DFT results

1. CdAg2SiSe4 (space group I-42m): r2SCAN+rVV10 bulk/shear modulus ratio 4.52, vl 3.67 km/s, shear sound velocity 1.52 km/s, average speed of sound 1.72 km/s, Debye temperature θD 174 K, minimal lattice thermal conductivity (k_min) 0.43 W/m-K
2. WCrInO6 (space group P-31c): HSE06 computed lowest direct bandgap 3.18 eV, computed energy gap including spin-orbit interaction 3.12 eV
3. Cr3Si-type OsNb3: r2SCAN DOS at EF 0.65 per eV per atom
4. ScTe5 (space group Cmcm): r2SCAN+rVV10 electric field gradient (EFG) Vzz at scandium nuclei -0.80 ×10²¹ V/m², electric field gradient asymmetry η at the scandium nucleus 0.97, modulus of the scandium nuclear quadrupole coupling e²Qq/h 4.24 MHz, highest NQR transition frequency for Sc 0.818 MHz